Simulation summary

Within r2SCAN+rVV10, NiCo5Te12 (C2/m, monoclinic) is found to have a calculated band gap with spin-orbit coupling of 0.00 eV. Within r²SCAN, Hf6ZnBi2 (P-62m) is found to have a calculated band gap with spin-orbit coupling of 0.00 eV. Within HSE, LaAuSbS (R-3m, rhombohedral) is found to have a calculated band gap with spin-orbit coupling of 0.00 eV. Sc2RhPtAl4 (Amm2, orthorhombic) was studied in r²SCAN, where its calculated band gap with spin-orbit coupling equals 0.00 eV. Within r²SCAN, Ba8RhPtAu2 (P2/m) is found to have a calculated band gap with spin-orbit coupling of 0.00 eV. Within r²SCAN, Ti4Ir5In (P4/mmm, tetragonal) is found to have a calculated band gap with spin-orbit coupling of 0.00 eV. HfV4In (F-43m) was studied in r²SCAN, where its calculated band gap with spin-orbit coupling equals 0.00 eV. BaAu2SbAs (P21/m) was studied in HSE, where its calculated band gap with spin-orbit coupling equals 0.00 eV. Within r²SCAN, Ta2NiAs (Amm2, orthorhombic) is found to have a calculated band gap with spin-orbit coupling of 0.00 eV. Within r²SCAN, Au3In2Sn (P21/m) is found to have a calculated band gap with spin-orbit coupling of 0.00 eV. Within HSE, Y5Sb4P (I4/mmm, tetragonal) is found to have a calculated band gap with spin-orbit coupling of 0.00 eV. Within HSE, Mg2HgGe (Fm-3m, cubic) is found to have a calculated band gap with spin-orbit coupling of 0.00 eV. CuTeSe4 (P2/c) was studied in HSE, where its calculated band gap with spin-orbit coupling equals 0.00 eV. Within r²SCAN, Ca2MgSn5 (Pbam, orthorhombic) is found to have a calculated band gap with spin-orbit coupling of 0.00 eV. ZrPd4Sb (Cmmm, orthorhombic) was studied in r²SCAN, where its calculated band gap with spin-orbit coupling equals 0.00 eV. Hf3Ga2Al2 (Immm) was studied in r²SCAN, where its calculated band gap with spin-orbit coupling equals 0.00 eV.